First-principles data

Calculations on Nb4Si3GeS4 (space group No. 121) with r2SCAN+D3(BJ) yield a DOS within ~0.4 eV of EF of 0.428 states/eV per atom.